Simulation summary

Compound	Symmetry	System	Method	Result
Ti3GaC	Pm-3m, #221	-	r²SCAN	net spin moment 0.00 Bohr magnetons per atom
BaSrZrNbO6	P4mm, #99	-	GGA-PBEsol	γ (most stable face and termination) 0.67 J/m^2
6H-silicon carbide	-	Co-on-Si substitution (CoSi)	the study of a defect (r2SCAN, against HSE06's band edges)	defect formation energy at mid-gap under the most favorable growth conditions 3.81 eV
Na2Pb2S3	P-3m1	-	HSE06 with spin-orbit coupling	offset of the lowest direct bandgap above the fundamental bandgap (HSE06 hybrid functional with spin–orbit interaction) 0.00 eV